DFT results

At the optB86b-vdW level, a (110) slab of Ru$_{2}$NiAl$_{2}$ (space group I4mm) (d$_{slab}$ = 8.3 Å) (remark: doubtful: it includes the strain energy of another functional's geometry) shows a surface energy per unit area of 2.2 J/m².
At the r2SCAN+D3(BJ) level, an ultrathin sheet of Ga$_{2}$TeSe (space group P6$_{3}$mc) (1-layer) shows a cleavage energy E$_{cl}$ of 0.3 J/m².
At the HSEsol level, Zn replacing Si in HfWSi (space group Pnma) (1/8 substitution) shows a DOS near E$_{F}$ (about ±0.4 eV) of 0.246 states/eV per atom.
At the DFT-PBEsol level, Fe$_{6}$Co$_{2}$PdNi$_{3}$ (space group P2/m) (remark: doubtful) shows a DOS near E$_{F}$ (about ±0.4 eV) of 1.048 states/eV per atom and a spin polarisation in the vicinity of the Fermi level of -28.50 %.